Calculated properties

Calculations on Cu5Zn2Ga [I4/mmm, no. 139] with PBEsol yield a lattice constant a of 3.687 Å, a lattice constant c of 14.35 Å, a density of 8.821 g/cm³, a mean distance to the nearest neighbour of 2.563 Å and a mean distance from Zn to its 12 nearest neighbours of 2.590 Å.
Calculations on In substituting for Si in Fe5Al2Si [Fmmm] (1 in 4) with PBEsol yield a lattice constant a of 5.617 Å, a lattice constant b of 5.618 Å, a lattice constant c of 11.28 Å, a mean distance from the doped site to its 8 nearest neighbours of 2.498 Å and a change in volume per atom of 2.799 %.
Calculations on TaNi [P4/mmm, no. 123] with r2SCAN yield a lattice constant a of 2.737 Å and a lattice constant c of 3.744 Å.
With r2SCAN, we obtain for Zr12AgAl3 [P4/mmm, no. 123] a lattice constant a of 4.380 Å and a lattice constant c of 17.55 Å.
With r2SCAN, we obtain for a manganese dopant on a scandium site (14-fold site) in Mg5Sc3 [Cmmm, no. 65] (substituted fraction x = 1/12) a lattice constant a of 7.203 Å, a lattice constant b of 10.10 Å, a lattice constant c of 5.002 Å, a mean distance from the doped site to its 14 nearest neighbours of 3.262 Å and a change in volume per atom of -1.259 %.
Calculations on SrLa2Ag [P4mm, no. 99] with r2SCAN yield a lattice constant a of 3.851 Å, a lattice constant c of 9.463 Å, a density of 5.599 g/cm³, a mean distance to the nearest neighbour of 3.391 Å and a shortest distance between two atoms of 3.249 Å.
With r2SCAN, we obtain for a magnesium dopant on a hafnium site in baddeleyite-type hafnium oxide (substituted fraction x = 1/8) a lattice constant a of 5.197 Å, a lattice constant b of 5.129 Å, a lattice constant c of 5.247 Å, a mean distance from the doped site to its 7 nearest neighbours of 2.176 Å and a change in volume per atom of -0.445 %.
Calculations on ScNi4As2 [P42/mnm, no. 136] with r2SCAN yield a lattice constant a of 7.046 Å and a lattice constant c of 3.709 Å.
Calculations on a mercury dopant on a gallium site in ScAg2GaS4 [I-4, no. 82] (substituted fraction x = 1/5) with r2SCAN yield a lattice constant a of 5.761 Å, a lattice constant c of 11.15 Å, a mean distance from the doped site to its 4 nearest neighbours of 2.546 Å and a change in volume per atom of 1.246 %.
With r2SCAN, we obtain for Fe6Ga [R-3m, no. 166] a lattice constant a of 4.075 Å, a lattice constant c of 17.41 Å, a density of 8.055 g/cm³, a mean distance to the nearest neighbour of 2.442 Å and a shortest distance between two atoms of 2.409 Å.
Calculations on Pb3CdS4 [Imm2] with r2SCAN+rVV10 yield a lattice constant a of 3.998 Å, a lattice constant b of 8.321 Å and a lattice constant c of 11.95 Å.
Calculations on an indium dopant on a zinc site (next to 2 Cu and 10 Zn) in CuZn8 [I4/mmm, no. 139] (substituted fraction x = 1/24) with r2SCAN yield a lattice constant a of 8.171 Å, a lattice constant c of 3.823 Å, a mean distance from the doped site to its 12 nearest neighbours of 2.782 Å and a change in volume per atom of 3.081 %.